Calculated properties

V2O3 in C2/c / r²SCAN+U / swelling on filling with Li: 6.6 % / mean voltage on filling with Li: 1.51 V / energy above rivals once filled with Li: 33 meV per atom / Li atoms taken up per formula unit: 1 / mean binding energy of Li in the voids: 1.51 eV
Bi2MnScO6 in C2/c / r²SCAN+U / swelling on filling with Li: 19.5 % / mean voltage on filling with Li: 1.57 V / energy above rivals once filled with Li: 109 meV per atom / Li atoms taken up per formula unit: 1 / mean binding energy of Li in the voids: 1.57 eV
V2SrO5 in Pmmn / r²SCAN+U / swelling on filling with Li: -3.9 % / mean voltage on filling with Li: 1.38 V / energy above rivals once filled with Li: 69 meV per atom / Li atoms taken up per formula unit: 2 / mean binding energy of Li in the voids: 1.38 eV
KCrUO9N in P21/c / r2SCAN / swelling on filling with Li: 0.5 % / mean voltage on filling with Li: 2.75 V / mean binding energy of Li in the voids: 2.75 eV / Li atoms taken up per formula unit: 1 / energy above rivals once filled with Li: 69 meV per atom
NaV2O4 in C2/c / r²SCAN+U / swelling on filling with Li: -5.9 % / mean voltage on filling with Li: 2.31 V / energy above rivals once filled with Li: 22 meV per atom / mean binding energy of Li in the voids: 2.31 eV